DFT results

## monoclinic Ti3NbCo8 (space group Cm, #8), silver on the titanium site (Ag_Ti) (next to 12 Co and 4 Ti), on 1 of 9 sublattice sites
PET-OMAD-S (machine-learned potential) results
substitution energy: 1.7 eV